At the r2SCAN level, Cu3HfO5 (space group #4) shows a ΔH_f of -1.74 eV/atom.